Computed values

Compound	System	Functional	Remark	Result
reaction Rh(acac)(cod)* → Rh(cyclo[CCH2CH2CHCHCH2CH2CH])(acac)* + H* on Rh(211) precovered with 11.2 B per nm²	1.78 nm² cell, acac: acetylacetonate, cod: 1,5-cyclooctadiene	r2SCAN+rVV10//rev-vdW-DF2	the same calculation in rev-vdW-DF2 missed its lab check on clean surfaces' barriers; the clean surface was searched harder than the layer; the slab's lower magnetic state isn't used; it binds differently on the clean surface	energy of the transition state less that on the clean surface, both relative to the gas 0.88 eV
monoclinic HfO2(-111) hydroxylated to 2.3 bridged and 2.3 terminal OH groups/nm²	Mo atom (in Cl3HMoO; bonded to O and 3 Cl, and to 2 O of the surface) of the adsorbed product of the step O-MoCl4* + H2O → O-MoCl3(OH)* + HCl (earlier: MoCl5 binds at O-H and loses Cl as HCl), coverage 0.76 per nm²	r2SCAN+rVV10	the product may have lower forms	bond length Mo-O 2.15 Å; shortest bond length Mo-Cl 2.31 Å; longest bond length Mo-Cl 2.51 Å; shortest bond length Mo-O (to the surface) 1.69 Å; longest bond length Mo-O (to the surface) 2.05 Å; height above the adsorbate-free surface's top heavy atom 0.9 Å
a-InGaZnO (In:Ga:Zn = 2:1:3)	Zn atom (bonded to 4 O at 1.96 to 2.04 Å), defect-free, quenched sample 4	r2SCAN with semicore states	such values missed their lab check; a learned potential made the glass	quadrupole coupling C_Q of ⁶⁷Zn 17.5 MHz
N_O near the Al2O3/Al0.25Ga0.75N(0001) interface	1.1 Å into the amorphous Al2O3 from interface 2, the N face, (000-1), of Al0.25Ga0.75N against Al2O3, at a site bonded to 3 Al	HSE	one site in one model; this method missed its lab check	transition level above valence band of Al0.25Ga0.75N (+1/0) 0.94 eV; transition level below conduction band of Al0.25Ga0.75N (+1/0) 2.78 eV; transition level above valence band of amorphous Al2O3 (+1/0) 1.88 eV; transition level below conduction band of amorphous Al2O3 (+1/0) 3.56 eV; transition level above valence band of Al0.25Ga0.75N (0/-1) 2.15 eV; transition level below conduction band of Al0.25Ga0.75N (0/-1) 1.56 eV